First-principles data

lone molybdenum adatom on suspended monolayer graphene with a single C vacancy whose 3 bordering atoms are all nitrogen substitutionals, at the transition state for passing through by r2SCAN+rVV10 (remark: the spin state depends on the k-mesh) -> Mo magnetic moment (Hirshfeld) 1.92 μB, net magnetic moment (spin) 1.01 μB